Cu impurity at the Σ9 (114)[1-10] symmetric tilt grain boundary in face-centered cubic Rh, Rh-site substitution, d = 0.7 Å from the GB plane, GB area per solute 1.23 nm²
functional: r2SCAN
remark: this method missed its lab check
segregation energy relative to a substitutional site in bulk Rh (negative = favorable segregation): -0.19 eV